the Si(100)/YScO3(001) interface, fit 2 was studied in r²SCAN+rVV10 with HSE06 band edges, where its valence offset (film less substrate) equals 3.57 eV and its conduction offset (film less substrate) equals -1.61 eV.
the rhombohedral Al2O3(0001)/Sb2Te3(0001) interface was studied in r²SCAN+rVV10 with HSE06 band edges, where its valence offset (film less substrate) equals -2.83 eV and its conduction offset (film less substrate) equals 5.15 eV.
the K3Sb(0001)/Si(110) interface, fit 3 was studied in r²SCAN+rVV10 with HSE06 band edges, where its valence offset (film less substrate) equals -0.0592 eV and its conduction offset (film less substrate) equals -0.306 eV.
Within r²SCAN+rVV10 with HSE06 band edges, the CdSnP2(110)/BiInO3(100) interface is found to have a valence offset (film less substrate) of 1.42 eV and a conduction offset (film less substrate) of -1.22 eV.
Within r²SCAN+rVV10 with HSE06 band edges, the LaCrO3(100)/ZnSe(110) interface is found to have a valence offset (film less substrate) of -1.50 eV and a conduction offset (film less substrate) of 0.567 eV.
Within r²SCAN+rVV10 with HSE06 band edges, the BiS2(10-1)/Sr2PdO3(101) interface is found to have a valence offset (film less substrate) of -0.208 eV and a conduction offset (film less substrate) of -0.812 eV.
the hexagonal MoS2(0001)/PbO(100) interface was studied in r²SCAN+rVV10 with HSE06 band edges, where its valence offset (film less substrate) equals 0.0631 eV and its conduction offset (film less substrate) equals -1.39 eV.
Within r²SCAN+rVV10 with HSE06 band edges, the NaCl(100)/ThNiSn(110) interface is found to have a valence offset (film less substrate) of -4.59 eV and a conduction offset (film less substrate) of 1.86 eV.